Calculated properties

SrMg2Sb2 (P-3m1)
functional: PBE
G_VRH: 25.48 GPa
E_VRH: 62.45 GPa
C11: 74.77 GPa
C12: 23.65 GPa
C13: 20.17 GPa

VNiI2F (No. 12)
functional: MACE-MPA-0 (machine-learned potential)
remark: doubtful: it relaxed to a cell whose proportions differ from the given one's by over 8%
G_VRH: 14.64 GPa
E_VRH: 38.94 GPa
max. Γ phonon freq. (computed cell): 409.5 cm⁻¹